{"formula": "RuH(PF2)2 on Ru(0001)", "xc": "rev-vdW-DF2", "remark": "some starts fell apart, so it may be short-lived", "shortest bond from adsorbate Ru to surface Ru [Å]": 2.53, "shortest bond from adsorbate P to surface Ru [Å]": 2.28, "shortest bond from adsorbate H to surface Ru [Å]": 1.77, "longest Ru-P bond length within the adsorbate [Å]": 2.30, "longest F-P bond length within the adsorbate [Å]": 1.62, "Ru-H bond length within the adsorbate [Å]": 1.93}